Rh(CH2CHCH2)2(CH2CHCH) on Rh(100); rev-vdW-DF2 (remark: a bond is so stretched that an adsorbate may be little more than its pieces; some starts fell apart, so it may be short-lived); minimum Rh-Rh bond length between adsorbate and surface 2.58 angstrom; shortest C–Rh bond length between adsorbate and surface 2.04 angstrom; longest intra-adsorbate C-C bond length 1.47 angstrom; longest intra-adsorbate Rh-C bond length 2.10 angstrom